According to PBE0, KMg(CO3)(HCO3)·H2O (P21) has a volume of 12 Å³ per atom. According to r2SCAN meta-GGA, LuTl (Pm-3m) has a formation energy per atom of -0.3 eV atom⁻¹. According to r²SCAN+rVV10, NaCrCl3 (Cc) has a calculated smallest valence-to-conduction band separation at the same k-point of 0.24 eV. According to r2SCAN meta-GGA, Cr5ReB4 (Amm2) has a D_calc of 8.83 g cm⁻³, a cohesive energy of 5.26 eV atom⁻¹ and a DOS at the Fermi level of 0.654 per eV per atom. At the GGA-PBE level, KCd2InTe4 (I-42m) shows a D_calc of 4.56 g cm⁻³, a decomposition energy (negative if stable) of 80 meV atom⁻¹ and a cohesive energy of 2.30 eV atom⁻¹. At the HSE06 hybrid DFT level, BaCrS2 (P4/nmm) shows a calculated bandgap energy of 1.1 eV. According to r2SCAN meta-GGA, LaPtGa (P-62m) has a D_calc of 10.30 g cm⁻³, a cohesive energy of 5.26 eV atom⁻¹ and a DOS at the Fermi level of 0.64 per eV per atom. According to HSE06 hybrid DFT, Na2TcF6 (P4_2/mnm) has a calculated smallest valence-to-conduction band separation at the same k-point of 5.79 eV. At the r2SCAN meta-GGA level, SrBeAsF (P4/nmm) shows a bulk modulus K of 68 GPa. According to GGA-PBE, K2MnVF6 (Fm-3m) has a formation energy per atom of -2.6 eV atom⁻¹. At the r2SCAN meta-GGA level, KWF7 (R3) shows a D_calc of 4.68 g cm⁻³ and a cohesive energy of 4.67 eV atom⁻¹. At the vdW-DF3-opt2 level, TaOCl2 (C2/m) shows a D_calc of 5.59 g cm⁻³ and a decomposition energy (negative if stable) of -9 meV atom⁻¹. According to r2SCAN meta-GGA, BaAlF5 (P2_1) has a D_calc of 4.64 g cm⁻³, a decomposition energy (negative if stable) of -2 meV atom⁻¹ and a cohesive energy of 5.50 eV atom⁻¹. In experiments on BaAlF5 (α, orthorhombic, P212121), the density is 4.53 g/cm³ (powder). At the r²SCAN+U level, SrFe5NbO11 (P6_3mc) shows a formation energy per atom of -2.1 eV atom⁻¹. According to r2SCAN meta-GGA, Co3Ga2Ge2 (R3m) has a calculated bandgap energy of 0.0 eV. According to HSEsol, ordered K1.25Na0.75S (I-42m) has a volume of 29 Å³ per atom. At the r2SCAN meta-GGA level, K2Ba2W3O12 (P1) shows a magnetic moment per atom of 0.0 μB per atom. At the r²SCAN+rVV10 level, PbBeO2 (Pca2_1) shows a volume of 15 Å³ per atom. According to r²SCAN+U, K2NiPdF6 (P4/mbm) has a calculated bandgap energy of 1.9 eV. At the r²SCAN+D4 level, PtGaI5Cl2 (P-1) shows a calculated smallest valence-to-conduction band separation at the same k-point of 0.99 eV. According to r²SCAN+rVV10, YMn4Pt2Ge2 (I4/mmm) has a volume of 17 Å³ per atom. According to GGA-PBE, Tl3PO4 (P63) has a magnetic moment per atom of 0.0 μB per atom. At the r2SCAN meta-GGA level, Na3Ni4O8(O2) (Cm) shows a D_calc of 3.01 g cm⁻³, a decomposition energy (negative if stable) of 90 meV atom⁻¹ and a cohesive energy of 4.06 eV atom⁻¹. At the GGA-PBE level, half-Heusler ScNiSb (F-43m) shows a formation energy per atom of -0.9 eV atom⁻¹.